At the HSE06 level, BC2N in R3m shows an E_form of -0.4 eV/atom.
According to r2SCAN+rVV10, Si4 Sr1 Th1 Zn4 in P4/mmm, tetragonal has an E_form of -0.3 eV/atom.
According to PBE, Co3 Ga2 Rh1 V2 in P-4m2, tetragonal has a calculated density of 8.63 g/cc, an energy above the convex hull of competing phases of 32 meV atom⁻¹, a cohesive energy Ec of 4.93 eV/atom and a Fermi-level density of states of 0.48 per eV per atom.
According to r2SCAN, AgSrI in Pnma has a rigidity modulus of 11 GPa and an E-modulus of 29 GPa.